DFT results

At the optB88-vdW level, ordered Mg0.5Hg0.5I2 [P-4m2] ((001)-plane biaxial strain: +0.75%) shows a theoretical E_g of 1.80 eV. According to WC, cubic perovskite YAlO3 [Pm-3m] has a theoretical E_g of 2.81 eV.